{"compound": "amorphous InGaZnO4 of low density (4.75 g/cm³)", "system": "O atom (bonded to 2 In and 1 Zn at 1.96 to 2.08 Å), defect-free, quenched sample 5", "method": "HSE06 on r²SCAN geometries", "remark": "such values missed their lab check; a learned potential made the glass", "electric quadrupole coupling constant C_Q of the O-17 nucleus [MHz]": 4.48}